With r²SCAN, we obtain for an O atom (bonded to 3 Ga; 2.78 Å from the defect) at an O vacancy (charge 0; the missing O was bonded to 1 Ga and 3 Zn; nearest metals Zn at 1.7 Å, Ga at 1.8 Å, Zn at 2.2 Å, Zn at 3.3 Å and Zn at 3.5 Å) in amorphous InGaZnO4 of low density (5.53 g/cm³) (remark: not checked against measurements; a learned potential made the glass; with the core hole its sign may differ) a ΔEB(O 1s, initial state) with respect to the pristine-film O average of -0.13 eV and an O 1s binding energy shift in the initial-state approximation, relative to the same atom without the defect of -0.02 eV.
With r²SCAN, we obtain for an O atom (bonded to 2 In, 1 Ga and 1 Zn; 3.55 Å from the defect) at an O vacancy (charge +2; the missing O was bonded to 2 In, 1 Ga and 1 Zn; nearest metals Zn at 2.1 Å, In at 2.4 Å, Ga at 2.5 Å, In at 2.7 Å and Zn at 3.3 Å) in amorphous multicomponent oxide with In, Ga and Zn cations in a mole ratio of 3:1:1 (remark: not checked against measurements; a learned potential made the glass; includes a lasting rearrangement of the glass; without the cell's charged background, about 0.2 eV higher per unit of positive charge; with the core hole its sign may differ) a ΔEB(O 1s, initial state) with respect to the pristine-film O average of -0.31 eV and an O 1s binding energy shift in the initial-state approximation, relative to the same atom without the defect of -0.18 eV.
With r²SCAN, we obtain for an O atom (bonded to 3 In and 1 Ga; 3.96 Å from the defect) at interstitial H (charge -1; as H on metal; nearest metals Ga at 1.6 Å, In at 2.1 Å, Ga at 2.9 Å, Ga at 3.3 Å and Ga at 3.7 Å) in amorphous In-Ga-Zn oxide (In:Ga:Zn = 2:1:1) (remark: not checked against measurements; a learned potential made the glass; usually not the lowest form at this charge; includes a lasting rearrangement of the glass; without the cell's charged background, about 0.2 eV higher per unit of positive charge; with the core hole its sign may differ) a ΔEB(O 1s, initial state) with respect to the pristine-film O average of -0.16 eV and an O 1s binding energy shift in the initial-state approximation, relative to the same atom without the defect of -0.01 eV.
Calculations on an O atom (bonded to 3 In and 1 Ga; 2.75 Å from the defect) at an O vacancy holding two H (charge +2; as one H on metal and a hydroxyl; the missing O was bonded to 2 In, 1 Ga and 1 Zn; nearest metals In at 2.1 Å, Zn at 2.2 Å, In at 2.2 Å, Ga at 2.4 Å and Ga at 3.7 Å) in amorphous multicomponent oxide with In, Ga and Zn cations in a mole ratio of 10:1:1 with r²SCAN (remark: not checked against measurements; a learned potential made the glass; without the cell's charged background, about 0.2 eV higher per unit of positive charge; with the core hole its sign may differ) yield a ΔEB(O 1s, initial state) with respect to the pristine-film O average of 0.29 eV and an O 1s binding energy shift in the initial-state approximation, relative to the same atom without the defect of 0.23 eV.
Calculations on an O atom (neighbours Ga at 1.93 Å (which has 5 O), Ga at 1.93 Å (4 O), Ga at 2.00 Å (5 O); 2.69 Å from the defect) at an O vacancy holding one H (charge +1; as H on metal; the missing O was bonded to 3 Ga; nearest metals Ga at 1.8 Å, Ga at 2.2 Å, Ga at 2.4 Å, Ga at 3.3 Å and Ga at 3.5 Å) in a-GaZnO (Ga:Zn = 5:1) with r²SCAN (remark: not checked against measurements; a learned potential made the glass; without the cell's charged background, about 0.2 eV higher per unit of positive charge; with the core hole its sign may differ) yield a ΔEB(O 1s, initial state) with respect to the pristine-film O average of 0.46 eV and an O 1s binding energy shift in the initial-state approximation, relative to the same atom without the defect of 0.56 eV.
With r²SCAN, we obtain for an O atom (of a hydroxyl; neighbours Ga at 1.85 Å (which has 4 O), Ga at 1.97 Å (5 O); H at 1.019 Å; 1.02 Å from the defect) at interstitial H (charge -1; as a hydroxyl; nearest metals Ga at 2.5 Å, Ga at 2.5 Å, Ga at 2.7 Å, Ga at 3.0 Å and Ga at 3.1 Å) in a-InGaO (In:Ga = 1:5) (remark: not checked against measurements; a learned potential made the glass; metals trap two of the electrons, and in HSE06 such forms are almost never as stable as charge +1; includes a lasting rearrangement of the glass; without the cell's charged background, about 0.2 eV higher per unit of positive charge; with the core hole its sign may differ) a ΔEB(O 1s, initial state) with respect to the pristine-film O average of 0.10 eV and an O 1s binding energy shift in the initial-state approximation, relative to the same atom without the defect of 0.42 eV.
With r²SCAN, we obtain for an O atom (bonded to 3 In; 2.86 Å from the defect) at interstitial H (charge -1; as H on metal; nearest metals In at 1.8 Å, In at 2.0 Å, In at 2.8 Å, In at 3.2 Å and In at 3.3 Å) in glassy In₂O₃ (remark: not checked against measurements; a learned potential made the glass; usually not the lowest form at this charge; without the cell's charged background, about 0.2 eV higher per unit of positive charge; with the core hole its sign may differ) a ΔEB(O 1s, initial state) with respect to the pristine-film O average of -0.15 eV and an O 1s binding energy shift in the initial-state approximation, relative to the same atom without the defect of -0.12 eV.
Calculations on an O atom (bonded to 3 In and 1 Zn; 3.71 Å from the defect) at an O vacancy (charge +2; the missing O was bonded to 3 In and 1 Zn; nearest metals Zn at 1.9 Å, In at 1.9 Å, In at 2.6 Å, In at 2.9 Å and In at 3.0 Å) in amorphous multicomponent oxide with In, Ga and Zn cations in a mole ratio of 3:1:2 with r²SCAN (remark: not checked against measurements; a learned potential made the glass; without the cell's charged background, about 0.2 eV higher per unit of positive charge; with the core hole its sign may differ) yield a ΔEB(O 1s, initial state) with respect to the pristine-film O average of 0.43 eV and an O 1s binding energy shift in the initial-state approximation, relative to the same atom without the defect of -0.06 eV.